DFT results

PET-OMat-S (machine-learned potential) gives Ir2Co4Pt (Imm2) a G_VRH of 118.5 GPa, an E_Hill of 271.7 GPa, an isotropic Poisson ratio (VRH) of 0.147, an aggregate compressional wave velocity VP of 4.313 km s⁻¹, an isotropic aggregate VS of 2.775 km s⁻¹ and a Debye temperature derived from elastic moduli of 390.1 K. PET-OMat-S (machine-learned potential) gives Ga₂MnMo₃C₂ (P3m1) a G_VRH of 88.90 GPa, an E_Hill of 225.6 GPa, a C11 of 262.2 GPa, a C12 of 93.18 GPa, a C13 of 125.8 GPa and a C33 of 251.8 GPa. PET-OMat-S+D3(BJ) (machine-learned potential) predicts that BaSrZrS2Te2 (Cmcm) has a G_VRH of 22.89 GPa, an E_Hill of 59.38 GPa, a highest Gamma-point phonon wavenumber of the calculated cell of 435.9 cm^-1, an isotropic Poisson ratio (VRH) of 0.297, an aggregate compressional wave velocity VP of 3.966 km s⁻¹ and an isotropic aggregate VS of 2.131 km s⁻¹. SevenNet-0 (machine-learned potential) predicts that Nb2CN (Imm2) has a G_VRH of 134.2 GPa, an E_Hill of 346.9 GPa, a mixing energy relative to NbN and NbC in the P-6m2 structure of 23.38 meV per atom, an isotropic Poisson ratio (VRH) of 0.292, an aggregate compressional wave velocity VP of 7.736 km s⁻¹ and an isotropic aggregate VS of 4.194 km s⁻¹. MACE-MPA-0 (machine-learned potential) predicts that Fe₃V₂S₄ (Cm) has a G_VRH of 32.82 GPa, an E_Hill of 81.55 GPa, a highest Gamma-point phonon wavenumber of the calculated cell of 318.0 cm^-1, a mixing energy relative to V₅S₄ and Fe₅S₄ in the I4/m structure of 17.62 meV per atom, an isotropic Poisson ratio (VRH) of 0.242 and an aggregate compressional wave velocity VP of 4.273 km s⁻¹. PET-MAD-S 1.6 (machine-learned potential) gives WCs₂OBrCl₄ (I4mm) a G_VRH of 7.01 GPa, an E_Hill of 17.28 GPa, a C11 of 20.87 GPa, a C12 of 6.08 GPa, a C13 of 6.93 GPa and a C33 of 15.93 GPa. BEEF-vdW gives rock-salt SnTe (Fm-3m) a G_VRH of 25.75 GPa, an E_Hill of 62.61 GPa and an isotropic Poisson ratio (VRH) of 0.216. Experiment gives it a shear modulus of 19.7 GPa (ultrasonic pulse echo), a Young's modulus of 51.2 GPa (ultrasonic pulse echo) and a Poisson's ratio of 0.3 (ultrasonic pulse echo). EAM (force field) gives Fe4Ni5PtCu2 (I4/mmm) a G_VRH of 56.83 GPa, an E_Hill of 151.2 GPa, a highest Gamma-point phonon wavenumber of the calculated cell of 295.6 cm^-1, a mixing energy relative to Fe₂Ni₃Cu and Fe₂Pt₃Cu in the P4/mmm structure of -15.79 meV per atom and an isotropic Poisson ratio (VRH) of 0.331. MACE-MPA-0 (machine-learned potential) gives Ir₆Hf₂B (Fm-3m) a G_VRH of 143.9 GPa, an E_Hill of 371.9 GPa, a C11 of 478.5 GPa, a C12 of 207.0 GPa, a C44 of 149.7 GPa and a highest Gamma-point phonon wavenumber of the calculated cell of 640.2 cm^-1. PET-MAD-S 1.6 (machine-learned potential) predicts that PtMg₂Sr (Cmcm) has a G_VRH of 22.46 GPa, an E_Hill of 56.17 GPa, an isotropic Poisson ratio (VRH) of 0.250, an aggregate compressional wave velocity VP of 3.499 km s⁻¹, an isotropic aggregate VS of 2.019 km s⁻¹ and a Debye temperature derived from elastic moduli of 228.3 K. MACE-MPA-0 (machine-learned potential) predicts that GaRhVTi (F-43m) has a G_VRH of 91.53 GPa, an E_Hill of 235.5 GPa, a C11 of 275.8 GPa, a C12 of 137.7 GPa, a C44 of 110.6 GPa and an isotropic Poisson ratio (VRH) of 0.286. rVV10 predicts that PbGe2Br6 (C2/m) has a G_VRH of 8.04 GPa, an E_Hill of 21.22 GPa and an isotropic Poisson ratio (VRH) of 0.320. MACE-MPA-0 (machine-learned potential) gives HfNiRu5Zn (Amm2) a G_VRH of 56.64 GPa, an E_Hill of 154.7 GPa, a highest Gamma-point phonon wavenumber of the calculated cell of 207.1 cm^-1, a mixing energy relative to HfNi₆Zn and HfRu₆Zn in the P-6m2 structure of 13.40 meV per atom, an isotropic Poisson ratio (VRH) of 0.365 and an aggregate compressional wave velocity VP of 4.803 km s⁻¹. MACE-MPA-0 (machine-learned potential) gives Al₄Si₂SeS (I-4) a G_VRH of 26.15 GPa, an E_Hill of 70.33 GPa, a highest Gamma-point phonon wavenumber of the calculated cell of 413.6 cm^-1, a mixing energy relative to Al₂SiS and Al₂SiSe in the I-42d structure of 2.457 meV per atom, an isotropic Poisson ratio (VRH) of 0.345 and an aggregate compressional wave velocity VP of 6.612 km s⁻¹. SevenNet-l3i5 (machine-learned potential) gives AuCaSrO₂Cl (P2/m) a G_VRH of 17.91 GPa, an E_Hill of 48.50 GPa, a highest Gamma-point phonon wavenumber of the calculated cell of 524.1 cm^-1, a mixing energy relative to Ca₂AuO₂Cl and Sr₂AuO₂Cl in the R-3m structure of 8.238 meV per atom, an isotropic Poisson ratio (VRH) of 0.354 and an aggregate compressional wave velocity VP of 3.923 km s⁻¹. SevenNet-0 (machine-learned potential) predicts that Ti₂La₃N₆ (I4/mmm) has a G_VRH of 53.62 GPa, an E_Hill of 143.5 GPa, a C11 of 212.9 GPa, a C12 of 147.2 GPa, a C13 of 88.27 GPa and a C33 of 257.2 GPa. PET-OMat-S (machine-learned potential) predicts that HgPtCs₂Br₆ (I4/mmm) has a G_VRH of 3.06 GPa, an E_Hill of 8.40 GPa, a C11 of 13.40 GPa, a C12 of 12.51 GPa, a C13 of 3.88 GPa and a C33 of 33.75 GPa. AM05 predicts that Ba₄SO₃ (P-43m) has a G_VRH of 6.48 GPa, an E_Hill of 18.59 GPa, a highest Gamma-point phonon wavenumber of the calculated cell of 349.0 cm^-1, a mixing energy relative to BaO and BaS in the F-43m structure of 51.29 meV per atom, an isotropic Poisson ratio (VRH) of 0.434 and an aggregate compressional wave velocity VP of 3.518 km s⁻¹. EAM (force field) gives Au₃PdW (Cm) a G_VRH of 31.93 GPa, an E_Hill of 89.88 GPa, a highest Gamma-point phonon wavenumber of the calculated cell of 146.5 cm^-1, a mixing energy relative to WPd₄ and WAu₄ in the I4/m structure of -17.28 meV per atom, an isotropic Poisson ratio (VRH) of 0.407 and an aggregate compressional wave velocity VP of 3.438 km s⁻¹. PET-OMat-S (machine-learned potential) predicts that ZnHgMg₂Se₂S₂ (C2) has a G_VRH of 19.19 GPa, an E_Hill of 51.18 GPa, a highest Gamma-point phonon wavenumber of the calculated cell of 328.2 cm^-1, a mixing energy relative to Mg₂HgZnSe₄ and Mg₂HgZnS₄ in the I-42m structure of 3.918 meV per atom, an isotropic Poisson ratio (VRH) of 0.333 and an aggregate compressional wave velocity VP of 4.149 km s⁻¹. PET-OMat-S (machine-learned potential) predicts that GaTaHf (Ima2) has a G_VRH of 74.22 GPa, an E_Hill of 190.5 GPa, an isotropic Poisson ratio (VRH) of 0.283, an aggregate compressional wave velocity VP of 4.354 km s⁻¹, an isotropic aggregate VS of 2.393 km s⁻¹ and a Debye temperature derived from elastic moduli of 301.2 K. HSE06 gives Cu₃CaSi₂Ge₂O₁₂ (C2/m) a G_VRH of 162.4 GPa, an E_Hill of 402.3 GPa, a max. atomic spin moment ms of 0.757 μB, a mixing energy relative to CaCu₃Ge₄O₁₂ and CaCu₃Si₄O₁₂ in the Im-3 structure of 8.432 meV per atom, an isotropic Poisson ratio (VRH) of 0.239 and an aggregate compressional wave velocity VP of 8.986 km s⁻¹. SevenNet-0 (machine-learned potential) gives La₂Ca₄As₃O₂ (I4/mmm) a G_VRH of 22.01 GPa, an E_Hill of 58.75 GPa, a C11 of 90.12 GPa, a C12 of 54.41 GPa, a C13 of 35.62 GPa and a C33 of 101.6 GPa. PET-OMat-S (machine-learned potential) predicts that InSnBi (I4mm) has a G_VRH of 5.75 GPa, an E_Hill of 16.50 GPa, a C11 of 45.87 GPa, a C12 of 40.17 GPa, a C13 of 39.22 GPa and a C33 of 57.42 GPa. SOGGA predicts that chalcopyrite InAgTe₂ has a G_VRH of 14.42 GPa, an E_Hill of 39.19 GPa, a C11 of 57.69 GPa, a C12 of 40.30 GPa, a C13 of 40.47 GPa and a C33 of 57.74 GPa. PET-MAD-S 1.6 (machine-learned potential) predicts that Pb₆S₅ (C2/m) has a G_VRH of 20.32 GPa, an E_Hill of 52.58 GPa, an isotropic Poisson ratio (VRH) of 0.294, an aggregate compressional wave velocity VP of 3.000 km s⁻¹, an isotropic aggregate VS of 1.620 km s⁻¹ and a Debye temperature derived from elastic moduli of 178.6 K. PBEsol gives Ga₃InP₃Sb (Pm) a G_VRH of 37.40 GPa, an E_Hill of 94.74 GPa, an isotropic Poisson ratio (VRH) of 0.267, an empirical-model Hv of 5.648 GPa, an aggregate compressional wave velocity VP of 4.962 km s⁻¹ and an isotropic aggregate VS of 2.800 km s⁻¹. PET-OMat-S (machine-learned potential) predicts that Y4HfCN4 (I4/m) has a G_VRH of 124.1 GPa, an E_Hill of 296.9 GPa, a C11 of 320.9 GPa, a C12 of 79.73 GPa, a C13 of 81.24 GPa and a C33 of 338.8 GPa. SevenNet-l3i5 (machine-learned potential) predicts that IrNb₄Ti₄ (I4/mmm) has a G_VRH of 17.45 GPa, an E_Hill of 50.58 GPa, a C11 of 206.1 GPa, a C12 of 152.5 GPa, a C13 of 152.6 GPa and a C33 of 178.6 GPa. SevenNet-l3i5 (machine-learned potential) predicts that CrHf₄N₄ (I4/m) has a G_VRH of 71.09 GPa, an E_Hill of 189.4 GPa, a C11 of 256.8 GPa, a C12 of 189.7 GPa, a C13 of 93.15 GPa and a C33 of 437.5 GPa. PET-OMat-S (machine-learned potential) gives Ga₄Ru₅Mn (P4/mmm) a G_VRH of 88.22 GPa, an E_Hill of 229.6 GPa, a C11 of 283.1 GPa, a C12 of 150.1 GPa, a C13 of 145.2 GPa and a C33 of 287.1 GPa. MACE-MPA-0 (machine-learned potential) gives MgCdCoAs2O8 (P1) a G_VRH of 29.88 GPa, an E_Hill of 77.75 GPa, a highest Gamma-point phonon wavenumber of the calculated cell of 846.9 cm^-1, an isotropic Poisson ratio (VRH) of 0.301, an aggregate compressional wave velocity VP of 4.843 km s⁻¹ and an isotropic aggregate VS of 2.584 km s⁻¹.